Computed values

* V2GaO4 in Fd-3m, #227, -1% biaxial strain in the (110) plane: AM05 density of states within about 0.4 eV of the Fermi energy 0.646 states/eV per atom
* MoW3Te8 in Pm, #6, -1.2% uniaxial strain along [100]: optB88-vdW density of states within about 0.4 eV of the Fermi energy 0.289 states/eV per atom